DFT results

crystal & symmetry & method & birefringence & refractive index \\
\hline
monoclinic Na₂(H₂O₂)₂(O₂) & No. 12 & HSE06, of the electrons alone, at long wavelengths & 0.033 & 1.372 \\
rhombohedral MgInCl₃ & No. 167 & r2SCAN, of the electrons alone, at long wavelengths & 0.005 & 1.968 \\